Calculated properties

Crystal, Symmetry, Case, Method, Result
Nb3Rh, Fm-3m, -, PET-OMat-S (machine-learned potential), lowest optical phonon at the zone centre (negative if imaginary) 165.4 cm⁻¹
GeSe, P3m1, on the lattice of GeS, rVV10, lowest optical phonon at the zone centre (negative if imaginary) 174.9 cm⁻¹
LaPd2Sb, R-3m, -, HSE06, lowest optical phonon at the zone centre (negative if imaginary) 32.33 cm⁻¹
Mg3CdTeS3, R3m, -0.5% axial strain in the [11-20] direction, PBEsol, lowest optical phonon at the zone centre (negative if imaginary) 59.59 cm⁻¹; mean electronic relative permittivity 5.113; long-wavelength refractive index (mean over directions) 2.261
Cs4TeSe, P4/mmm, -, vdW-DF-cx, lowest optical phonon at the zone centre (negative if imaginary) 36.54 cm⁻¹
Hf-Ta-Pt compound Hf2Ta3Pt, R-3m, -, HSE06, lowest optical phonon at the zone centre (negative if imaginary) 82.52 cm⁻¹
CsK2ScP2O8, P-3m1, -, r2SCAN, lowest optical phonon at the zone centre (negative if imaginary) 54.11 cm⁻¹
lithium barium calcium arsenide Li2BaCaAs2, P-3m1, in the Li2BaCaP2 lattice, HSE06, lowest optical phonon at the zone centre (negative if imaginary) 84.19 cm⁻¹
Cd3ZnSe3Te, Pm, "(010) in-plane biaxial strain of -2.4%, no out-of-plane cell relaxation", PET-MAD-S 1.6 (machine-learned potential), lowest optical phonon at the zone centre (negative if imaginary) 28.98 cm⁻¹
titanium gold boride TiAuB, Cmcm, -, r2SCAN, lowest optical phonon at the zone centre (negative if imaginary) 100.8 cm⁻¹
TlPbTeCl, R3m, -, r2SCAN, lowest optical phonon at the zone centre (negative if imaginary) 36.46 cm⁻¹
Ni-Rh-Al compound Ni2RhAl, P4/mmm, in the Pt2RhAl lattice, r2SCAN, lowest optical phonon at the zone centre (negative if imaginary) 114.5 cm⁻¹
niobium lead carbide Nb2PbC, P63/mmc, -, HSE06, lowest optical phonon at the zone centre (negative if imaginary) 51.43 cm⁻¹
silver scandium fluoride Ag2ScF5, Immm, -, r2SCAN, lowest optical phonon at the zone centre (negative if imaginary) 72.03 cm⁻¹; mean electronic relative permittivity 2.814; long-wavelength refractive index (mean over directions) 1.677
tetradymite Bi2Te2S, -, applied [1-100]–[0001] shear of +2.25%, rVV10, lowest optical phonon at the zone centre (negative if imaginary) 34.11 cm⁻¹
PbGe3Si, Imm2, "+3% strain along the [010] axis, no transverse cell relaxation", r2SCAN, lowest optical phonon at the zone centre (negative if imaginary) 34.39 cm⁻¹